Task: estimate the DFT (PBEsol) result for Y4AsPSe3 in P-6m2.
Answer: energy of formation -1.4 eV per atom